First-principles data

DFT (LDA) predicts that monoclinic In₂TaNbO₈ in P2, no. 3 (remark: doubtful: it includes the strain energy of another functional's geometry) has a formation enthalpy of -2.7 eV atom⁻¹.

PET-MAD-S 1.6 (machine-learned potential) gives cubic Sc₆Ga₂N in Fm3̄m, no. 225 a formation enthalpy of -0.9 eV atom⁻¹.

DFT-PBEsol predicts that tetragonal RuNiCuAl₂ in I4mm, no. 107 has a formation enthalpy of -0.5 eV atom⁻¹.

DFT-HSE06 gives orthorhombic URuB₄ in Cmmm, no. 65 (remark: doubtful: it includes the strain energy of another functional's geometry) a formation enthalpy of -0.6 eV atom⁻¹.

DFT-PBEsol predicts that triclinic KSn₂Se₂S₂ in P1, no. 1 has a formation enthalpy of -0.6 eV atom⁻¹.

DFT-PBEsol gives Yb2Sb4O8BrCl in I4/mmm a formation enthalpy of -1.9 eV atom⁻¹.

DFT (LDA) predicts that tetragonal Fe₆Co₃PtNi₂ in P4/mmm, no. 123 (remark: doubtful: it includes the strain energy of another functional's geometry) has a formation enthalpy of 0.1 eV atom⁻¹.

DFT (LDA) gives orthorhombic CaCu₃O₄ in Cmmm, no. 65 (remark: doubtful: it includes the strain energy of another functional's geometry) a formation enthalpy of -1.4 eV atom⁻¹.

DFT-r2SCAN gives triclinic Ag₂ZnAsSe₃S in P1, no. 1 a formation enthalpy of -0.2 eV atom⁻¹.

MS-B86bl predicts that hexagonal Ca₂RuGa₃ in P6₃/mmc, no. 194 (remark: doubtful: it includes the strain energy of another functional's geometry) has a formation enthalpy of -0.4 eV atom⁻¹.

PET-MAD-S 1.6 (machine-learned potential) predicts that orthorhombic TiNb₅ in Cmmm, no. 65 has a formation enthalpy of 0.0 eV atom⁻¹.

rev-vdW-DF2 gives triclinic Al₃Sc₆In₂GaN₁₂ in P1̄, no. 2 a formation enthalpy of -1.3 eV atom⁻¹.

DFT-PBEsol gives rhombohedral Ta₅V₂C₇ in R3̄m, no. 166 a formation enthalpy of -0.6 eV atom⁻¹.

DFT-PBEsol predicts that Ag8Zn2Ga in C2/m has a formation enthalpy of 0.0 eV atom⁻¹.

r²SCAN+rVV10 predicts that tetragonal In₅Ga₂N₇ in I4̄m2, no. 119 has a formation enthalpy of -0.3 eV atom⁻¹.

DFT-HSE06 predicts that trigonal Ba₃Nb₂TiO₉ in P3̄m1, no. 164 (remark: doubtful: it includes the strain energy of another functional's geometry) has a formation enthalpy of -3.1 eV atom⁻¹.

DFT-PBEsol gives tetragonal Ba₄Na₄Se₃SF₄ in I4mm, no. 107 a formation enthalpy of -2.4 eV atom⁻¹.

DFT-HSE06 gives AgCuIn2S4 in I-42m (remark: doubtful: it includes the strain energy of another functional's geometry) a formation enthalpy of -0.6 eV atom⁻¹.

r²SCAN+D3(BJ)-ATM predicts that orthorhombic strontium metasilicate in Pna2₁, no. 33 has a formation enthalpy of -3.2 eV atom⁻¹. As measured, SrSiO3 (C2/c) has a formation enthalpy of -390.09 kcal/mol (298 K).

DFT-PBEsol predicts that monoclinic FeBi₂HfO₆ in P2₁/c, no. 14 has a formation enthalpy of -1.8 eV atom⁻¹.

DFT-HSE06 predicts that EuCdPb in P63mc (remark: doubtful: it includes the strain energy of another functional's geometry) has a formation enthalpy of -0.5 eV atom⁻¹.

PET-OMat-S (machine-learned potential) gives orthorhombic CoNiSi in Pnma, no. 62 a formation enthalpy of -0.5 eV atom⁻¹.

AM05 gives trigonal ZrPd₂O₆ in P3̄1m, no. 162 (remark: doubtful: it includes the strain energy of another functional's geometry) a formation enthalpy of -1.3 eV atom⁻¹.

rSCAN gives A-type lanthanum sesquioxide (remark: doubtful: it includes the strain energy of another functional's geometry) a formation enthalpy of -3.8 eV atom⁻¹. Measurements on it find a formation enthalpy of -1793.7 kJ/mol (A-type, 298 K).